Computed values

Ba3P3O10Cl (Pca21)
functional: r²SCAN
electron density of states mass: 0.50 m_e
effective density of conduction states at 300 K: 8.9e+18 per cm³
distance to the next conduction band: 0.44 eV
hole mass: 5.7 m_e
hole density of states mass: 4.3 m_e
effective density of valence states at 300 K: 2.2e+20 per cm³

EuY2TaO7 (Cmcm)
functional: r²SCAN
electron density of states mass: 11 m_e
effective density of conduction states at 300 K: 9e+20 per cm³
distance to the next conduction band of its spin: 0.00 eV
distance to the conduction bottom of the other spin: 3.10 eV
hole mass: 2.8 m_e
hole density of states mass: 1.7 m_e

Rb3Pb2USe6 (C2/m)
functional: r2SCAN+rVV10
electron density of states mass: 10 m_e
effective density of conduction states at 300 K: 8.1e+20 per cm³
distance to the next conduction band of its spin: 0.00 eV
hole mass: 1.1 m_e
hole density of states mass: 2.5 m_e
effective density of valence states at 300 K: 9.6e+19 per cm³

Ca3Y3AgS8 (R-3m)
functional: r²SCAN
electron density of states mass: 1.5 m_e
effective density of conduction states at 300 K: 4.7e+19 per cm³
distance to the next conduction band: 0.00 eV
hole mass: 1.0 m_e
hole density of states mass: 2.4 m_e
effective density of valence states at 300 K: 9.5e+19 per cm³

NaCa2ScTe4 (P2/m)
functional: r2SCAN+rVV10
electron density of states mass: 0.95 m_e
effective density of conduction states at 300 K: 2.3e+19 per cm³
distance to the next conduction band: 0.89 eV
hole mass: 0.50 m_e
hole density of states mass: 0.58 m_e
effective density of valence states at 300 K: 1.1e+19 per cm³

BaZnSiO4 (Cm)
functional: r²SCAN
electron density of states mass: 0.44 m_e
effective density of conduction states at 300 K: 7.3e+18 per cm³
distance to the next conduction band: 2.22 eV
hole mass: 2.6 m_e
hole density of states mass: 3.8 m_e
effective density of valence states at 300 K: 1.9e+20 per cm³

TlGaTeO6 (P-31c)
functional: r²SCAN
electron density of states mass: 0.19 m_e
effective density of conduction states at 300 K: 2.1e+18 per cm³
distance to the next conduction band: 2.54 eV
hole mass: 6.2 m_e
hole density of states mass: 19 m_e
effective density of valence states at 300 K: 2.1e+21 per cm³

(NH4)2TiF6 (P-3m1)
functional: r2SCAN+rVV10
electron density of states mass: 31 m_e
effective density of conduction states at 300 K: 4.3e+21 per cm³
distance to the next conduction band: 0.00 eV
hole mass: 18 m_e
hole density of states mass: 34 m_e
effective density of valence states at 300 K: 4.9e+21 per cm³

C13H17NO3 (P-1)
functional: r2SCAN+rVV10
electron density of states mass: 3.6 m_e
effective density of conduction states at 300 K: 1.7e+20 per cm³
distance to the next conduction band: 0.28 eV
hole mass: 10 m_e
hole density of states mass: 9.6 m_e
effective density of valence states at 300 K: 7.5e+20 per cm³

LiNiF4 (C2/m)
functional: r2SCAN+U
electron density of states mass: 3.2 m_e
effective density of conduction states at 300 K: 1.5e+20 per cm³
distance to the next conduction band of its spin: 1.58 eV
hole mass: 4.7 m_e
hole density of states mass: 8.2 m_e
effective density of valence states at 300 K: 5.9e+20 per cm³

KOH (Cmc21)
functional: r²SCAN
electron density of states mass: 0.46 m_e
effective density of conduction states at 300 K: 7.9e+18 per cm³
distance to the next conduction band: 1.99 eV
hole mass: 2.8 m_e
hole density of states mass: 5.0 m_e
effective density of valence states at 300 K: 2.8e+20 per cm³

RbGeBr2Cl (P4/mmm)
functional: r2SCAN+rVV10
electron density of states mass: 0.57 m_e
effective density of conduction states at 300 K: 1.1e+19 per cm³
distance to the next conduction band: 0.00 eV
hole mass: 0.054 m_e
hole density of states mass: 0.050 m_e
effective density of valence states at 300 K: 2.8e+17 per cm³

K2AgGaF6 (Fm-3m)
functional: r²SCAN
electron density of states mass: 0.50 m_e
effective density of conduction states at 300 K: 8.8e+18 per cm³
distance to the next conduction band: 4.46 eV
hole mass: 2.9 m_e
hole density of states mass: 13 m_e
effective density of valence states at 300 K: 1.2e+21 per cm³

LaCuF6 (R-3)
functional: r²SCAN
electron density of states mass: 27 m_e
effective density of conduction states at 300 K: 3.6e+21 per cm³
distance to the next conduction band of its spin: 0.00 eV
hole mass: 46 m_e
hole density of states mass: 29 m_e
effective density of valence states at 300 K: 3.9e+21 per cm³

K4MnMo3O12 (P-1)
functional: r2SCAN+U
electron density of states mass: 9.9 m_e
effective density of conduction states at 300 K: 7.8e+20 per cm³
distance to the next conduction band of its spin: 0.03 eV
hole density of states mass: 20 m_e
effective density of valence states at 300 K: 2.3e+21 per cm³
distance to the next valence band of its spin: 0.71 eV

Zn3MnCr8Se16 (R3m)
functional: r²SCAN
electron density of states mass: 0.70 m_e
effective density of conduction states at 300 K: 1.5e+19 per cm³
distance to the next conduction band of its spin: 0.01 eV
distance to the conduction bottom of the other spin: 0.03 eV
hole mass: 2.6 m_e
hole density of states mass: 3.1 m_e

AlTa4Te6Se2 (Imm2)
functional: r2SCAN+rVV10
electron density of states mass: 1.1 m_e
effective density of conduction states at 300 K: 2.8e+19 per cm³
distance to the next conduction band of its spin: 0.25 eV
distance to the conduction bottom of the other spin: 0.02 eV
hole mass: 3.5 m_e
hole density of states mass: 3.3 m_e

CdAmTiSbO7 (Imma)
functional: r²SCAN
electron density of states mass: 8.6 m_e
effective density of conduction states at 300 K: 6.3e+20 per cm³
distance to the next conduction band of its spin: 0.00 eV
distance to the conduction bottom of the other spin: 0.27 eV
hole mass: 4.6 m_e
hole density of states mass: 5.2 m_e

C10H16MgO14 (P2/m)
functional: r2SCAN+rVV10
electron density of states mass: 5.2 m_e
effective density of conduction states at 300 K: 2.9e+20 per cm³
distance to the next conduction band: 1.01 eV
hole mass: 3.9 m_e
hole density of states mass: 5.9 m_e
effective density of valence states at 300 K: 3.6e+20 per cm³

C10H6N2S2 (C2/c)
functional: r2SCAN+rVV10
electron density of states mass: 1.2 m_e
effective density of conduction states at 300 K: 3.5e+19 per cm³
distance to the next conduction band: 0.66 eV
hole mass: 2.9 m_e
hole density of states mass: 5.5 m_e
effective density of valence states at 300 K: 3.2e+20 per cm³

Mn2P5O16 (P2/c)
functional: r2SCAN+U
electron density of states mass: 5.6 m_e
effective density of conduction states at 300 K: 3.3e+20 per cm³
distance to the next conduction band of its spin: 0.00 eV
distance to the conduction bottom of the other spin: 2.43 eV
hole mass: 4.2 m_e
hole density of states mass: 4.6 m_e

C12H8Br2S (Pc)
functional: r2SCAN+rVV10
electron density of states mass: 7.8 m_e
effective density of conduction states at 300 K: 5.4e+20 per cm³
distance to the next conduction band: 0.00 eV
hole mass: 5.1 m_e
hole density of states mass: 5.4 m_e
effective density of valence states at 300 K: 3.2e+20 per cm³

Hg2PuF8 (C2)
functional: r²SCAN
electron density of states mass: 13 m_e
effective density of conduction states at 300 K: 1.2e+21 per cm³
distance to the next conduction band of its spin: 0.10 eV
distance to the conduction bottom of the other spin: 0.56 eV
hole mass: 6.8 m_e
hole density of states mass: 7.4 m_e

InGaUBr6 (P-31c)
functional: r2SCAN+U
electron density of states mass: 11 m_e
effective density of conduction states at 300 K: 9.7e+20 per cm³
distance to the next conduction band of its spin: 0.00 eV
distance to the conduction bottom of the other spin: 1.02 eV
hole mass: 0.86 m_e
hole density of states mass: 0.56 m_e